{"compound": "Cu5Te2F", "space_group": "P1", "method": "r2SCAN+rVV10", "volumetric mass density [g/cm³]": 7.19, "decomposition energy (negative if stable) [meV/atom]": 43, "energy of cohesion [eV atom⁻¹]": 3.67, "density of states at the Fermi level [per eV per atom]": 0.23}